DFT results

Compound & Symmetry & Case & Functional & Remark & Calculated ε(lowest unoccupied) − ε(highest occupied) [eV] & net magnetic moment of the simulation cell (spin only) [μ_B] & Maximum site-projected spin moment [μ_B] \\
\hline
In5Ga2As7 & R3m & Ge on the Ga site (site 1 of 2), 25% Ge doping & HSE & doubtful: the moment doesn't fit the electron count, so bands are partly filled on this k-mesh & 0.000 & 0.703 & 0.166 \\
2H delafossite copper aluminum dioxide & - & Fe on the Al site, 1 out of 8 & DD-RSH-CAM & - & 4.240 & 4.998 & 4.402 \\